Computed values

Bi4Ti3O12 (I4/mmm), at 7.5 GPa / DFT (PBEsol) / strong-absorption onset (α = 10 μm⁻¹) 3.186 eV / reflectance R at λ = 589 nm 26.20 % / refractive index at 589 nm 3.097 / extinction coefficient k at 589 nm 0.000 / refractive index at 193 nm 2.550 / extinction coefficient k at 193 nm 2.186 [experimental value: Bi4Ti3O12 (phase not stated) at ambient pressure: refractive index 2.59 (single crystal)]
Y2Se3 (P-3m1), strained +0.75% in shear between [1-100] and [0001] / hybrid DFT (HSE06) / strong-absorption onset (α = 10 μm⁻¹) 2.764 eV / reflectance R at λ = 589 nm 27.86 % / refractive index at 589 nm 3.236 / extinction coefficient k at 589 nm 0.000 / refractive index at 193 nm 2.070 / extinction coefficient k at 193 nm 2.213
In3SrBa2Si3H3 (R3) / HSE12 / strong-absorption onset (α = 10 μm⁻¹) 1.891 eV / reflectance R at λ = 589 nm 41.12 % / refractive index at 589 nm 4.358 / extinction coefficient k at 589 nm 0.946 / refractive index at 193 nm 0.972 / extinction coefficient k at 193 nm 2.099
Sr3GeO (Pnma), at 2 GPa / DFT (PBEsol) (remark: doubtful) / strong-absorption onset (α = 10 μm⁻¹) 0.638 eV
InTlPt4Hf4Sb2 (I-4) / DFT (r2SCAN) / strong-absorption onset (α = 10 μm⁻¹) 1.847 eV / reflectance R at λ = 589 nm 48.05 % / refractive index at 589 nm 5.306 / extinction coefficient k at 589 nm 1.047 / refractive index at 193 nm 2.128 / extinction coefficient k at 193 nm 2.588
MnMg7O8 (P4/mmm), under uniaxial strain of +1% in the [110] direction, other dimensions fixed / DFT (r2SCAN) / strong-absorption onset (α = 10 μm⁻¹) 5.595 eV / reflectance R at λ = 589 nm 7.911 % / refractive index at 589 nm 1.783 / extinction coefficient k at 589 nm 0.000 / refractive index at 193 nm 2.064 / extinction coefficient k at 193 nm 0.306
NiKO6I (P312), under uniaxial strain of +2.4% in the [0001] direction / RS-DDH / strong-absorption onset (α = 10 μm⁻¹) 3.741 eV / reflectance R at λ = 589 nm 12.75 % / refractive index at 589 nm 2.111 / extinction coefficient k at 589 nm 0.000 / refractive index at 193 nm 1.780 / extinction coefficient k at 193 nm 0.885
chalcopyrite CuBSe2, biaxially strained by -3% in the (001) plane / DFT (PBEsol) / strong-absorption onset (α = 10 μm⁻¹) 2.424 eV / reflectance R at λ = 589 nm 35.64 % / refractive index at 589 nm 3.962 / extinction coefficient k at 589 nm 0.055 / refractive index at 193 nm 2.566 / extinction coefficient k at 193 nm 2.115